Simulation summary

- clean InP(001)-2×4 with mixed dimers, reaction AsH2C(CH3)3(g) → AsHC(CH3)3* + H* (dissociative adsorption; AsHC(CH3)3 goes to the In atom and H to the P atom) at the two atoms of one dimer (bare In and bare P), 2.77 nm² cell: r²SCAN+rVV10 (remark: this method missed its lab check on barriers) activation barrier (from the adsorbed state) 1.00 eV, transition-state energy (relative to the separated reactants) 0.10 eV, reverse barrier 1.24 eV, overall barrier (largest rise from any state to a later one) 1.00 eV